monoclinic YGa₂AlN₄ (space group Pm)
functional: RS-DDH
calculated band-gap energy: 2.62 eV